Computed values

r2SCAN+rVV10 predicts that the Mn_Cu defect in Ta4CuGa (I422) (site fraction 1/4) has a substitution energy of 0.4 eV.
r2SCAN+SOC predicts that the Ta_Y defect in YScPt2 (P2_1/m) (site fraction 1/8) (remark: doubtful: it includes the strain energy of another functional's geometry) has a substitution energy of 1.8 eV.
DFT (r2SCAN) gives the Ge_Al defect in WZnAl2 (I4/mmm) (site fraction 1/18) a substitution energy of 0.9 eV.
OFR2 predicts that N substituting for As in NiAs-type AlAs (P63/mmc) (1 in 24) (remark: doubtful: it includes the strain energy of another functional's geometry) has a substitution energy of 0.0 eV.
DFT (PBEsol) predicts that the Rh_Si defect in β1-trinickel silicide (site fraction 1/8) has a substitution energy of 3.1 eV.
BEEF-vdW predicts that the N_C defect in LaCo3CuC (P6/mmm) (site fraction 1/6) (remark: doubtful: it includes the strain energy of another functional's geometry) has a substitution energy of 0.0 eV.
DFT (PBEsol) gives W substituting for In in Nb3In (Pm-3n) (1 in 8) a substitution energy of -0.5 eV.
vdW-DF2 predicts that Sb substituting for Pd (site 2 of 2) in Pd2Al (Pnma) (1 in 16) (remark: doubtful: it includes the strain energy of another functional's geometry) has a substitution energy of 2.0 eV.
DFT-LDA predicts that the P_Te defect (site 2 of 3) in Sb4Te3 (C2/m) (site fraction 1/18) (remark: doubtful: it includes the strain energy of another functional's geometry) has a substitution energy of 0.7 eV.
PET-MAD-S 1.6 (machine-learned potential) gives the Nb_Ta defect (site 1 of 3) in TaMoC2 (P3) (site fraction 1/9) a substitution energy of 0.1 eV.
hybrid DFT (HSE06) gives Sc substituting for Nb (site 1 of 2) in HfNb3C4 (Cmmm) (1 in 12) a substitution energy of -0.4 eV.
PET-OMat-S+D3(BJ) (machine-learned potential) gives Te substituting for Se in Ag2CdSiS2Se2 (C2) (1 in 8) a substitution energy of 0.5 eV.